Simulation summary

Compound  Symmetry  System  Theory  Remark  Result
melilite-type K2CoV2O7  -  -  r²SCAN+U  -  volume 16.6 Å³/atom
Co21Ge2B6  Fm-3m  -  DFT (PBEsol)  -  ΔHf -0.25 eV/atom
ZrSnSe4  P-3m1  temperature: 600, bands: hse06, carriers: electrons, doping: 19  strained cells' stresses (r²SCAN+rVV10)  -  longitudinal elastic modulus (AMSET input) 62 GPa
Ca12MgAg5  Immm  -  DFT (r2SCAN)  -  volume 32.1 Å³/atom
half-Heusler YPtBi  -  -  r²SCAN+rVV10  -  density 10.98 g/cm^3; energy above the convex hull of competing phases -160 meV atom⁻¹; cohesive energy of the solid 5.47 eV/atom; electronic density of states at the Fermi level N(EF) 0.01 per eV per atom
Sc2TiPt3  Immm  -  revTPSS  -  density 11.55 g/cm^3; electronic density of states at the Fermi level N(EF) 0.50 per eV per atom
Cu5Sn2  Cmcm  -  r²SCAN, from the optical spectrum  -  ħω_p (Drude) 7.57 eV
Er2AlS  Cmcm  -  hybrid DFT (HSE06)  -  density 7.39 g/cm^3; energy above the convex hull of competing phases 9 meV atom⁻¹
ScZr3N4  Pm-3m  -  DFT (r2SCAN)  -  logarithmic moment ω_log of the Eliashberg spectral function at the r2SCAN level 34.7 meV; r2SCAN London penetration depth λL in the clean limit 32 nm; coherence length ξ of the defect-free superconductor calculated with the r2SCAN functional 150 nm; relative spread of the superconducting gap Δk across the Fermi surface in r2SCAN 58 %; twice the first moment of the Eliashberg function α²F(ω) 1085 meV²
TmZnSn2  P4/nmm  -  r²SCAN, for the best-conducting or the mean polarisation  above a zero of ε1 at 1.57 eV that is too damped to count  first plasmon energy Ep (best-conducting or mean polarisation) 14.21 eV
Ru3Os  P63/mmc  -  DFT (r2SCAN)  -  volume 13.6 Å³/atom
Sc6GeSe5  C2/m  -  r²SCAN, from the optical spectrum  -  ħω_p (Drude) 4.10 eV